Calculated properties

Within r2SCAN, Ca₄LiB₃N₆ [Im-3m, #229] is found to have a shear modulus μ of 53 GPa and a Young's modulus of 132 GPa. Within r2SCAN, ZrBa₂O₄ [Pbam, #55] is found to have a shear modulus μ of 44 GPa and a Young's modulus of 116 GPa. Bi₄In₄K₃ [Immm, #71] was studied in r2SCAN+rVV10, where its shear modulus μ equals 6 GPa and its Young's modulus equals 18 GPa. Within r2SCAN, L12 Ir₃Ti [Pm-3m, #221] is found to have a shear modulus μ of 184 GPa and a Young's modulus of 463 GPa. Within r2SCAN, Cu2MgIn2S5 [C2221] is found to have a shear modulus μ of 25 GPa and a Young's modulus of 68 GPa. SnRu₂ [Pnma, #62] was studied in r2SCAN, where its shear modulus μ equals 84 GPa and its Young's modulus equals 223 GPa. Within r2SCAN, Ti₅CaO₁₁ [Pnma, #62] is found to have a shear modulus μ of 74 GPa and a Young's modulus of 194 GPa. SnCu₂Tl₂S₄ [Ibam, #72] was studied in r2SCAN, where its shear modulus μ equals 13 GPa and its Young's modulus equals 34 GPa. Ca3Pt2In [Fd-3m] was studied in r2SCAN, where its shear modulus μ equals 29 GPa and its Young's modulus equals 75 GPa. SiC₆As₂H₁₈Cl₄ [P2₁/c, #14] was studied in r2SCAN+rVV10, where its shear modulus μ equals 6 GPa and its Young's modulus equals 14 GPa. Within r2SCAN+rVV10, Rh₂Pt₃Se₁₀ [C2/m, #12] is found to have a shear modulus μ of 35 GPa and a Young's modulus of 90 GPa. Within r2SCAN+rVV10, Zr₂GeTe [P6₃/mmc, #194] is found to have a shear modulus μ of 59 GPa and a Young's modulus of 149 GPa.